First-principles data

* alpha-SnO, Sb_Sn center, 6.25% Sb-doped: PBE+D3(BJ) density of electronic states g(E) within roughly 0.4 eV on either side of the Fermi level 0.063 states/eV per atom
* Cr2SbTe (No. 187): DFT-PBEsol total magnetic moment per atom 1.48 Bohr magnetons per atom
* Mg6AlSn (No. 187), Ag_Mg center (site 2 of 2), 1-in-18 replacement: DFT-PBEsol (remark: doubtful: it includes the strain energy of another functional's geometry) ΔE_sub -0.10 eV
* InTeI (No. 14), nanosheet, 2-layer: r2SCAN+D3(BJ) m_e* 0.79 mₑ
* ordered Mg0.5Zn0.5O (No. 156), Al_Zn center, 11.1% Al-doped: DFT-r2SCAN length of lattice vector a 3.261 Å, unit-cell parameter c 5.141 Å, mean distance between the dopant and its 4 nearest neighbours 1.796 Å, change in average atomic volume 0.068 %
* beta-HgS(110) surface (No. 216), 10.4 Å thin film: PBEsol+D3(BJ) (remark: doubtful: it includes the strain energy of another functional's geometry) surface energy per unit area 0.47 J/m^2
* rutile WO2(100) surface, 7.5 Å thin film: DFT-PBEsol (remark: doubtful: it includes the strain energy of another functional's geometry) surface energy per unit area 1.80 J/m^2
* 2H-MoS2, neutral Vac_Mo center, +2.4% biaxial (0001) strain, 24-atom supercell, Mo-rich conditions: DFT (LDA) (remark: doubtful: it includes the strain energy of another functional's geometry) energy of formation 7.02 eV
* In3PAsSb(010) surface (No. 8), 8.7 Å thin film: WC E_vac − E_VBM 4.82 eV
* Mg2SnSiN4 (No. 82): DFT-HSE06 calculated minimum direct energy gap 3.734 eV
* Ge3As4 (No. 220), Al_Ge center, 1-in-12 replacement: PBE+rVV10L (remark: doubtful: it includes the strain energy of another functional's geometry) ΔE_sub -0.32 eV
* LiPdGa2 (Fm-3m): DFT (LDA) density of electronic states g(E) within roughly 0.4 eV on either side of the Fermi level 0.230 states/eV per atom
* Mg2ZnO3 (P21/m), neutral O vacancy (next to 4 Mg and 2 Zn), 24-atom cell, from the pure elements: MACE-MPA-0 (machine-learned potential) energy of formation 6.04 eV
* WZ InP(10-10) surface, 14.6 Å thin film: DFT-PBE surface energy per unit area 0.51 J/m^2; vs measured: InP (F-43m): surface energy 0.86 J/m² (single crystal, (110) face, indentation bend fracture)
* beta-Si3N4(0001) surface, 7.3 Å thin film: PW91 EA 3.86 eV; vs measured: Si3N4 (amorphous): electron affinity 2 eV
* ordered Hf0.5Ti0.5Ge(010) surface (No. 38), 3.8 Å thin film: PET-OMat-S (machine-learned potential) surface energy per unit area 1.58 J/m^2